DFT results

RuTa2 in I4/mmm | DFT-r2SCAN | N(E) within ~0.2 eV of E_F 0.869 states/eV per atom | ⟨v_F⟩ 3.849 10⁵ m/s